First-principles data

| compound | system | functional | remark | result |
|---|---|---|---|---|
| SiF/C54-TiSi₂(111) (Si-terminated, Si precoverage 8.8 nm⁻²) | cell cross-section 1.36 nm^2 | rev-vdW-DF2 | this method missed its lab check on clean surfaces | energy of formation from HF(g), SiH₄(g) and H₂(g) -0.91 eV |
| gas-phase reaction GeHMe3 → GeMe3 + H | - | PBE0-D3(BJ) | - | interatomic distance from germanium to the hydrogen atom of the leaving ligand in the reactant 1.539 Å; total Wiberg-Mayer bond order to the dissociating ligand 0.93; relaxed force constant of the cleaved bond, before cleavage 255 N/m; total Bader charge of the departing ligand in the reactant complex -0.39 e; electronic dissociation energy with fragments kept at their geometries in the reactant 362 kJ mol⁻¹ |
| amorphous InGaZnO4 of low density (4.75 g/cm³) | Zn atom (bonded to 4 O; 2.88 Å from the defect) at interstitial H (charge -1; as H on metal; nearest metals In at 1.9 Å, In at 2.1 Å, In at 2.8 Å, In at 2.8 Å and Zn at 2.9 Å) | LAK on r²SCAN geometries | such values missed their lab check; a learned potential made the glass; the structure isn't a minimum in HSE06; usually not the lowest form at this charge | ⁶⁷Zn quadrupole coupling constant (C_Q) 29.6 MHz |
| splitting of surface-bound BO into adsorbed boron and oxygen atoms on Al/Co-terminated CoAl(110) | - | rev-vdW-DF2 | not checked against measurements | reaction energy at infinite separation of the adsorbed species 0.65 eV |
| substitutional S (Si site) at the (101) twin boundary of NiSi in the MnP structure | 0.99 at/nm² of solute | r²SCAN | a lower structure may exist | nearest-neighbor S-Ni distance (shortest) 2.17 Å; nearest-neighbor S-Si distance (shortest) 2.74 Å; Bader charge qB of the S impurity -0.66 e; change in grain boundary normal expansion with respect to the clean boundary 0.03 Å |
| wurtzite Al₀.₆₇Sc₀.₃₃N with silicon substituted on 18.8% of cation sites and a compensating cation-vacancy concentration of 6.25% of cation sites | stress-free, Al₂₀Sc₁₆Si₉N₄₈ SQS supercell, one configuration, monodomain | r²SCAN | not checked against measurements | elastic constant C11 290 GPa; elastic constant C12 141 GPa; elastic constant C13 116 GPa; elastic constant C33 197 GPa; elastic constant C44 101 GPa |
| SiH2(NHtBu)2 adsorbed on bare monoclinic HfO2(-111) | molecular adsorption, coverage 0.76 nm⁻² | r²SCAN+rVV10 | at best metastable, as a reacted form is lower in r2SCAN+rVV10 | shortest interfacial N-Hf bond, adsorbate N to substrate Hf 2.42 Å; shortest interfacial H-Hf bond, adsorbate H to substrate Hf 2.06 Å; shortest interfacial Si-O bond, adsorbate Si to substrate O 1.74 Å; shortest H-bond distance r(H···O), adsorbate N-H donor 2.24 Å; largest change in Si–H bond distance upon adsorption 0.195 Å; largest change in Si–N bond distance upon adsorption 0.136 Å |
| reaction AlH(EtCp)* → Al(EtCp)* + H* on Al/Ir-terminated IrAl(110) | - | RPBE//rev-vdW-DF2 | DFT didn't follow the whole path | activation energy (Ea) relative to the adsorbed reactant state 0.70 eV |
| gaseous ReOBr⁺ | quartet, cation of: bromooxorhenium | ωB97X-D3(BJ) | - | zero-point vibrational energy (ZPVE) 0.099 eV |
| aqueous-phase scission of the silicon–oxygen bond in Si(OSiH₃)₂(OH)-OH (a molecular model for SiO₂) by HF | 1 M etchant, 3 more waters treated explicitly, associative channel | ωB97M-V/SMD//B3LYP-D4 | this method missed its lab check | maximum Gibbs energy rise from the reactants or any minimum to a later transition state at 25 °C 55.4 kJ mol⁻¹; base-10 logarithm of the per-bond Eyring rate in s⁻¹ at 25 °C and an etchant concentration of 1 mol L⁻¹ 3.1; log10 k_Eyring (second order, per bond, k in L mol⁻¹ s⁻¹, dilute limit, 25 °C) 3.1 |
| InP (F-43m) with Se on 1.56% of the P sites (3.1×10²⁰ cm⁻³) | periodic array of neutral dopants, at the undoped r2SCAN+rVV10 lattice, no spin-orbit coupling | TASK on r²SCAN geometries | not checked against measurements | number of conduction electrons per impurity atom 1 |
| a (110) superlattice of perovskite SrTiO3 and BaTiO3 | 2 and 2 cation planes in turn, stress-free, space group Pc, pseudocubic axes a ≤ b | GGA-PBEsol | not checked against measurements; omits the quantum motion that keeps real SrTiO3 non-polar | mean Ti polar displacement ⟨ua⟩ 0.084 Å; avg. Ti polar shift ∥ b 0.084 Å; site-averaged Ti polar displacement δc 0.065 Å |